First-principles data

Q: What does AM05 give for lead tin telluride (Pb3SnTe4) (P4/mmm) (+2.4% biaxial strain parallel to (001), zero out-of-plane strain)?
A: The hole conductivity effective mass (directional harmonic mean) is 0.090 mₑ and the direction-averaged in-plane stress σip (positive for tension) is 2.616 GPa.